First-principles data

[rev-vdW-DF2] reaction SiCl3N(CH3)2(a) → SiCl2N(CH3)2(a) + Cl(a) on RhSi(011) in the MnP structure with Si termination (axes b < a < c) (remark: not checked against measurements): reaction energy (each species adsorbed separately) = -1.62 eV
[r²SCAN on r²SCAN+rVV10 geometries] amorphous InGaZnO4 with 6.9 OH per nm², Cl atom (bonded to Si, and to Zn of the surface) of intact adsorbed Si2Cl6, coverage 0.86 per nm² (remark: one small patch, and a learned potential made the glass; the surface is metastable, as it has a lower form; at best metastable, as a reacted form is lower; a bond of the surface opens): Bader charge of Cl (ground state) = -0.72 e, Bader charge of Cl (with the core hole, counting its charge) = -0.01 e, adsorbate's gain of Bader electrons with the core hole (which overstates the charge transfer) = 0.20
[PBEsol (partly with r²SCAN force constants) + T-matrix and Boltzmann transport] MgO [Fm-3m], Be on Mg's site, neutral, Be relaxed off the site, 1e20 defects/cm³ (remark: the same calculation in r2SCAN missed its lab check): lattice thermal conductivity at 300 K (with only the defect's mass change) = 51.5 W/(m K), lattice thermal conductivity at 300 K (with only the defect's force-constant change) = 44.0 W/(m K)
[LDA on r²SCAN+rVV10 geometries] unsupported 5-cation-layer HfO2 (111) slab cleaved from the cubic Fm-3m phase, at +1.5% biaxial strain, bare, held to its symmetry (remark: not checked against measurements): energy of the equally strained crystal that it was cut from relative to the bulk monoclinic (P21/c) phase without strain = 194.8 meV per cation
[r²SCAN-D4//ωB97X-D3(BJ)] the gas-phase dissociation HfCpF → HfCp + F (remark: not checked against measurements): bond dissociation energy at 0 K = 7.02 eV
[r²SCAN+rVV10] a-SiO2 terminated by OH at an areal density of 4.1 nm⁻², band of the O-H stretch of weakly hydrogen-bonded OH bonded to Si (one mode per cell) at the reacting site after the step O-H* + Si(nPr)Cl3 → O-Si(nPr)Cl2* + HCl, 1.5 nm² cell (remark: one small patch, and a learned potential made the glass; the product may have lower forms): mean length of the stretching bonds = 0.968 Å, Cartesian force constant between the bond's two atoms (along the bond) = 46.3 eV/Å², hydrogen-bond length from H to Cl = 2.33 Å
[RPBE//rev-vdW-DF2] AlBr3* → AlBr2* + Br* on W(110): energy of the transition state relative to the gas-phase reactant = -1.49 eV
[RPBE ΔSCF on r²SCAN+rVV10 geometries] clean Rh(111) surface, C atom (bonded to 3 H and C; 3.4 Å above the adsorbate-free surface's top heavy atom; one of 3 alike) of intact adsorbed Si(OEt)4, coverage 1.01 per nm² (remark: its lab check passed, but had no case like this; the hole is probably overscreened in this small cell): core-level C 1s binding energy (from the Fermi level, calibrated to one measured line) = 285.13 eV
[RPBE-D3//r²SCAN+rVV10] H2O/GaN(10-10) adsorption system with a bare substrate, coverage 1.01 per nm², reacted: split into OH (on Ga) and H (on N), 1 O-H bond opened (remark: not checked against measurements): reactive adsorption energy from the gas (negative if exothermic) = -2.18 eV
[rev-vdW-DF2] an adlayer of SiH3 on Ni/Si-terminated NiSi(010) (axes b < a < c), 1.16 nm² cell: work function (6.9 per nm²) = 4.43 eV, mean Bader charge per adsorbate (6.9 per nm²) = -0.13 e
[detailed balance with unit sticking on rev-vdW-DF2] Rh(acac)3 adsorbed on Al/Rh-terminated RhAl(110), acac: acetylacetonate (remark: this method missed its lab check on binding energies): log10 of the desorption rate constant in s⁻¹ (200 °C) = 9.6, log10 of the desorption rate constant in s⁻¹ (300 °C) = 11.6, log10 of the desorption rate constant in s⁻¹ (400 °C) = 13.0
[r²SCAN+rVV10 with PBEsol's Born charges and ε∞] C-substituted anatase TiO2 (1 C on Ti sites per 8 formula units), stress-free, space group P1, the ideal anatase cell's axes a ≤ b, single domain at 0 K and fixed strain (remark: this method missed its lab check; the cell is polar, so this may be a frozen ferroelectric's response): lowest principal static permittivity = 20.9, middle principal static permittivity = 35.0, highest principal static permittivity = 41.4